## Ge₃Te₅S(111̄) in Cc, no. 9
r2SCAN results
remark: perhaps lowered by a distortion
surface energy: 0.1 J/m2

## Pr₂BC₂(103̄) in C2/m, no. 12
r2SCAN results
surface energy: 1.4 J/m2

## Ta₂H₃(011̄8) in R3̄c, no. 167
r2SCAN results
surface energy: 0.8 J/m2

## TlAuGeTe3 in Cmcm, (132) surface
r2SCAN results
remark: perhaps lowered by a distortion
surface energy: 0.2 J/m2